We ran DFT (r2SCAN) on Ta2SiC (P63/mmc, hexagonal) and found that its heat of formation is -0.6 eV/atom.